[PBEsol] W4S7Se (Cm): calculated band gap = 0.81 eV
[PBEsol] LaYTaNbO₈ (No. 3), -0.75% (001) biaxial strain: calculated band gap = 3.52 eV